Calculated properties

Compound; Space group; System; Functional; Remark; Result
ordered TaSn0.5Si0.5C2; P3m1; 1:1 superlattice; PET-MAD-S 1.6 (machine-learned potential); -; "shear modulus (VRH average) 72.51 GPa; E_VRH 191.8 GPa; highest Γ-point phonon frequency of the simulation cell 768.8 cm^-1"
NiPtAg2Cu4; P4/mmm; 2 + 2 superlattice; PBE; -; mean density of states in a window of roughly ±0.4 eV centred on E_F 0.408 states/eV per atom
Pd2BiAsBr2; P21; -; PBE; -; calculated energy gap 0.0 eV
ZrTiGe2; Amm2; -; PET-MAD-S 1.6 (machine-learned potential); -; bulk modulus B 109 GPa
ordered Ga0.5Al0.5As0.5Sb0.5; R3m; -; PBE; doubtful: it includes the strain energy of another functional's geometry; formation energy -0.3 eV atom⁻¹
ScInAlN3; Cm; -; PBE; -; cell volume per atom 14 Å3/atom
GaTe (gallium telluride); -; 2D slab, 2L, θ = 180°, Te atop Te; GLLB-SC; -; calculated energy gap 1.9 eV
ZrAsBr; -; sheet, two layers, turned 180°, As over Br; r²SCAN; doubtful; conduction band minimum below the vacuum level 3.5 eV
TiSeTe; -; 2D slab; LDA; doubtful; WF 5.0 eV
ordered CsSnI0.5Br0.5Cl2; P4/mmm; 1:1 superlattice; revPBE; doubtful: it includes the strain energy of another functional's geometry; formation energy -1.3 eV atom⁻¹
SrCaScReO6; F-43m; 1:1 superlattice; AM05; doubtful; magnetic moment 0.0 μ_B/atom
Al2AsBi; P-4m2; -; revPBE; doubtful: the gap is so narrow that the bands may be inverted; orientationally averaged effective hole mass (harmonic average) 0.080 mₑ